Calculated properties

A Ga dopant on a Ni site in D011 NiAl₃ (1/8 substitution) was studied in BEEF-vdW, where its density of electronic states g(E) within roughly 0.4 eV on either side of the Fermi level equals 0.276 states/eV per atom. A neutral vacant Nb site in tetragonal TaNbW₆ (P4/mmm, tetragonal) (32 atoms per supercell) was studied in OFR2, where its density of electronic states g(E) within roughly 0.4 eV on either side of the Fermi level equals 0.549 states/eV per atom.